Calculated properties

Si diffusion along the Σ9 (221)[1-10] symmetric tilt grain boundary in fcc Ir / RPBE (remark: the same calculation in r2SCAN missed its lab check) / energy of the segregated solute minus that at its most stable site in bulk Ir: -0.67 eV